Computed values

| Compound | Symmetry | Functional | Remark | Energy of mixing from ZrTaSi and TiTaSi in the I4/mmm structure [meV/atom] |
|---|---|---|---|---|
| Zr3TiTa4Si4 | Amm2 | r2SCAN | doubtful: the cell and its end members may not have kept one structure | 13.85 |